We ran DFT-r2SCAN on Fe2Co5Si in Pbam and found that its net spin moment is 1.65 Bohr magnetons per atom. When Ca3PdSi3 in #63 is calculated with DFT-r2SCAN, the net spin moment is 0.00 Bohr magnetons per atom. We ran DFT-r2SCAN on PbGe2O6 in #162 and found that its volume is 10.8 Å^3/atom. We ran r2SCAN with the gap of HSE06, with independent particles on Ba2GeS4 in #62 and found that its extinction coefficient κ of the film at a wavelength of 532 nm is 0.00 and its refractive index n of the film at 532 nm is 2.33.